First-principles data

crystal & symmetry & case & method & remark & result \\
\hline
MoPd3Si2 & P4/mmm & - & RPA@r²SCAN & - & formation energy -0.1 eV per atom \\
Al$_2$PN & Amm2, No. 38 & - & r²SCAN+rVV10 & - & onset of strong absorption (10 per μm) 2.710 eV; reflectance at 589 nm 25.40 %; refractive index at 589 nm 2.992; extinction coefficient at 589 nm 0.327; refractive index at 193 nm 2.290; extinction coefficient at 193 nm 2.529 \\
Ta2Nb2VN5 & P-6m2 & -1.5% biaxial strain in the (0001) plane & GGA-PBEsol & - & density of states within about 0.2 eV of the Fermi level 0.090 states/eV per atom; energy relative to the unstrained cell 11.88 meV/atom; mean in-plane stress, positive in tension -12.48 GPa \\
Ta3WS6 & R3 & +0.8% uniaxial strain along [11-20] & GGA-PBEsol & - & density of states within about 0.2 eV of the Fermi level 0.523 states/eV per atom; energy relative to the unstrained cell 0.296 meV/atom; uniaxial stress, positive in tension 0.652 GPa \\
alpha-CF$_4$ & C2/c, No. 15 & under 1.5 GPa & rVV10 & doubtful: two programs disagree under rVV10 & hole mass (harmonic mean over directions) 6.413 m_e \\
InTlB$_2$O$_6$ & R$\bar{3}$, No. 148 & - & HSE06@PBE & - & calculated smallest direct gap 3.785 eV \\
Sn$_2$TiS$_6$ & R$\bar{3}$, No. 148 & - & r²SCAN+rVV10+SOC & - & calculated smallest direct gap 0.692 eV \\
Ge$_3$Sn$_4$C$_5$ & P3m1, No. 156 & - & HSE06 hybrid DFT & doubtful: it includes the strain energy of another functional's geometry & formation energy 0.9 eV per atom \\
AuLuSi & P$\bar{6}$m2, No. 187 & +2.25% uniaxial deformation along [0001] & HSE06 hybrid DFT & - & density of states within about 0.2 eV of the Fermi level 0.218 states/eV per atom \\
Na$_2$Te$_5$ & C2/m, No. 12 & - & GGA-PBEsol & - & density of states within about 0.2 eV of the Fermi level 0.161 states/eV per atom \\
TeAsI & C2/m, No. 12 & - & DFT-LDA & doubtful: it includes the strain energy of another functional's geometry & formation energy -0.3 eV per atom \\
AlMn$_2$ & I4/mmm, No. 139 & - & optPBE-vdW & - & lowest optical phonon at the zone centre (negative if imaginary) 294.9 cm⁻¹ \\